Simulation summary

## non-crystalline Si4O5N2, reaction Si-O + HCl → Si-Cl + H-O of one molecule with one Si-O bond, at one 1.62 Å bond picked as typical, with the attacked Si bonded to 3 O and 1 N, and the leaving O to 2 Si at an angle of 124° to the bond, in the product
r2SCAN+rVV10 results
remark: a learned potential made the glass; the attacked bond doesn't fully break
distance from the attacked Si to the leaving O: 1.88 Å
distance from the attacked Si to the molecule's Cl: 2.19 Å
distance from the molecule's Cl to the transferred H: 3.46 Å
distance from the leaving O to the transferred H: 0.98 Å

## Nb4N3 (I4/mmm, no. 139), vacancy-assisted vanadium migration, on Nb's site, paired with a vacancy of Nb, rich limits set by the pure elements or spontaneous vacancies, ignoring other compounds
RPBE on r2SCAN geometries results
remark: the same calculation in r2SCAN missed its lab check; diffusion in real samples may be far faster
activation energy of diffusion with equilibrium vacancies (Nb-rich): 4.42 eV
activation energy of diffusion with equilibrium vacancies (N-rich): 3.05 eV

## dissociation of SiH3N(CH3)2* into N(CH3)2* and SiH3* on the Si-terminated Mo3Si(110) slab precovered by CO at 3.0 per nm², 1.35 nm² cell
harmonic transition-state theory on RPBE//rev-vdW-DF2 results
remark: may be too fast, as any rise to the separated fragments isn't counted
log10 of the forward rate constant in s⁻¹ (200 °C): -3.5
log10 of the forward rate constant in s⁻¹ (300 °C): -0.5
log10 of the forward rate constant in s⁻¹ (400 °C): 1.6
log10 of the reaction probability per collision from the gas (300 °C, if the layer doesn't block it): -11.2

## layered hexagonal phase of GaN containing zinc at 16.7% and silicon at 16.7% of the cation sites, constrained to stay flat, clamped to the wurtzite phase's (0001) plane at -2% biaxial strain, one quasi-random Ga32Zn8Si8N48 cell
r2SCAN meta-GGA results
remark: not checked against measurements
lattice constant a: 3.092 Å
lattice constant c: 5.469 Å